{"compound": "crystalline HfTi on amorphous HfO2 with 4.5 O/nm² between them", "method": "r2SCAN with HSE06 band edges", "remark": "a learned potential made the glass; doubtful", "hole barrier [eV]": 4.494}
{"compound": "amorphous B0.7Hf0.3O1.65 on 4H-SiC", "method": "r2SCAN with hybrid band edges", "remark": "a learned potential made the glass", "hole barrier [eV]": 2.699}
{"compound": "crystalline W3HfN4 on amorphous ZrO2 with 7 O/nm² between them", "method": "r2SCAN with HSE06 band edges", "remark": "a learned potential made the glass; doubtful", "hole barrier [eV]": 3.231}
{"compound": "largely disordered HfPb/a-Al2O3 interface, with 4.5 interfacial O atoms per nm²", "method": "r2SCAN with HSE06 band edges", "remark": "a learned potential made the glass; doubtful", "hole barrier [eV]": 4.377}
{"compound": "crystalline Mo3Hf on amorphous HfSiO4 with 4.5 O/nm² between them", "method": "r2SCAN with HSE06 band edges", "remark": "a learned potential made the glass; doubtful", "hole barrier [eV]": 4.468}
{"compound": "a-HfO2/4H-SiC(0001)", "method": "r2SCAN with hybrid band edges", "remark": "a learned potential made the glass; this method failed its lab check", "hole barrier [eV]": 2.10, "photoemission threshold [eV]": 3.93, "experiment": "the interface of SiC with HfO2 (amorphous): valence band offset 1.74 eV (in size, film, approximate)"}
{"compound": "crystalline NbRe/a-HfO2 interface, with 4.5 interfacial O atoms per nm²", "method": "r2SCAN with HSE06 band edges", "remark": "a learned potential made the glass; doubtful", "hole barrier [eV]": 3.734}
{"compound": "a-B0.7Nb0.3O1.8/4H-SiC", "method": "r2SCAN with hybrid band edges", "remark": "a learned potential made the glass", "hole barrier [eV]": 2.834}
{"compound": "MoRu/a-Al2O3 interface", "method": "r2SCAN with HSE06 band edges", "remark": "a learned potential made the glass; doubtful", "hole barrier [eV]": 4.284}
{"compound": "a-Hf0.8Zr0.2O1.22N0.52/GaN", "method": "r2SCAN with hybrid band edges", "remark": "a learned potential made the glass", "hole barrier [eV]": 0.19}
{"compound": "a-Ti0.9Sn0.1O1.71N0.19/GaN", "method": "r2SCAN with hybrid band edges", "remark": "a learned potential made the glass", "hole barrier [eV]": 0.356}
{"compound": "crystalline MoC/a-Al2O3 interface, with 4.5 interfacial O atoms per nm²", "method": "r2SCAN with HSE06 band edges", "remark": "a learned potential made the glass; doubtful", "hole barrier [eV]": 3.67}
{"compound": "crystalline Hf3NbN4 on amorphous Al2O3 with 2 O/nm² between them", "method": "r2SCAN with HSE06 band edges", "remark": "a learned potential made the glass; doubtful", "hole barrier [eV]": 4.489}
{"compound": "crystalline HfTaC2/a-HfSiO4 interface", "method": "r2SCAN with HSE06 band edges", "remark": "a learned potential made the glass; doubtful", "hole barrier [eV]": 4.495}
{"compound": "largely disordered AgPb/a-HfO2 interface, with 4.5 interfacial O atoms per nm²", "method": "r2SCAN with HSE06 band edges", "remark": "a learned potential made the glass; doubtful", "hole barrier [eV]": 3.081}
{"compound": "V3Ta/a-ZrO2 interface", "method": "r2SCAN with HSE06 band edges", "remark": "a learned potential made the glass; doubtful", "hole barrier [eV]": 3.966}
{"compound": "Al3Ir on amorphous HfSiO4", "method": "r2SCAN with HSE06 band edges", "remark": "a learned potential made the glass; doubtful", "hole barrier [eV]": 4.857}
{"compound": "crystalline MoTc/a-Al2O3 interface, with 2 interfacial O atoms per nm²", "method": "r2SCAN with HSE06 band edges", "remark": "a learned potential made the glass; doubtful", "hole barrier [eV]": 4.085}
{"compound": "largely disordered Zr3Pd on amorphous Al2O3 with 7 O/nm² between them", "method": "r2SCAN with HSE06 band edges", "remark": "a learned potential made the glass; doubtful", "hole barrier [eV]": 5.109}
{"compound": "a-Al0.7Ge0.3O1.65/GaN", "method": "r2SCAN with hybrid band edges", "remark": "a learned potential made the glass", "hole barrier [eV]": 1.644}
{"compound": "largely disordered HfLa/a-ZrO2 interface, with 2 interfacial O atoms per nm²", "method": "r2SCAN with HSE06 band edges", "remark": "a learned potential made the glass; doubtful", "hole barrier [eV]": 4.429}
{"compound": "crystalline Ru/a-Al2O3 interface, with 4.5 interfacial O atoms per nm²", "method": "r2SCAN with HSE06 band edges", "remark": "a learned potential made the glass; doubtful", "hole barrier [eV]": 3.091}
{"compound": "Cu3Ir/a-SiO2 interface", "method": "r2SCAN with HSE06 band edges", "remark": "a learned potential made the glass; doubtful", "hole barrier [eV]": 5.113}
{"compound": "largely disordered Zr3Rh/a-Al2O3 interface, with 7 interfacial O atoms per nm²", "method": "r2SCAN with HSE06 band edges", "remark": "a learned potential made the glass; doubtful", "hole barrier [eV]": 4.663}